Computed values

When CCOH adsorbed on Al/Cu-terminated η2-CuAl (001) (b < c < a axis convention) is calculated with rev-vdW-DF2, the Bader net charge Q_ads is -2.04 e, the ΔΦ_ads at an area of 1.23 nm² per adsorbate is 0.16 eV and the ω_max of the adsorbate (harmonic) is 3353 cm^-1.